DFT results

| Crystal | Space group | Case | Method | Remark | Result |
|---|---|---|---|---|---|
| alpha-FeSO4 | Cmcm | - | DFT-PBE | doubtful: the gap is so narrow that the bands may be crossed or inverted | theoretical E$_{gap}$ 0.03 eV |
| orthorhombic AlAsGaP | Pmm2, #25 | 3 + 3 superlattice | DFT-PBEsol | - | mean separation ⟨d⟩ between arsenic and its 4 closest neighbors 2.439 angstrom |